Computed values

## amorphous InGaZnO4 (cooled at 270 K/ps), O atom (bonded to 2 In and 2 Ga; to 1 In and 2 Ga without the defect; 2.90 Å from the defect) at interstitial H (charge -1; as H on metal; nearest metals Ga at 1.6 Å, Zn at 2.3 Å, Zn at 2.5 Å, In at 3.1 Å and Ga at 3.1 Å)
r2SCAN results
remark: such values missed their lab check; a learned potential made the glass; usually not the lowest form at this charge
¹⁷O quadrupole coupling C_Q (eQV_zz/h): 3.97 MHz
EFG asymmetry parameter η: 0.28